DFT results

With DFT-PBEsol, we obtain for BaBi2HfO6 [R32, rhombohedral] an E_form of -2.02 eV per atom.
With DFT-PBE, we obtain for Cd2SSe [P3m1, trigonal] an E_form of -0.67 eV per atom.
With DFT (LDA), we obtain for Ga3AlP4 [Cm, monoclinic] an E_form of -0.45 eV per atom.
With DFT (LDA), we obtain for TlSe [F-43m, cubic] an E_form of -0.08 eV per atom. Measurements on TlSe (I4/mcm) find a formation enthalpy of -61.3 kJ/mol (298 K).
Calculations on Pb4SeSTe2 [P2/m, monoclinic] with DFT-r2SCAN (remark: doubtful: it includes the strain energy of another functional's geometry) yield an E_form of -0.57 eV per atom.
Calculations on VNbN [P3m1, trigonal] with DFT-PBE yield an E_form of -0.84 eV per atom.
With PET-OMAD-S+D3(BJ) (machine-learned potential), we obtain for GeSnS3Se [P3m1, trigonal] an E_form of -0.41 eV per atom.
With PET-OMAD-S (machine-learned potential), we obtain for Hf4VTa5Si6 [P3, trigonal] an E_form of -0.69 eV per atom.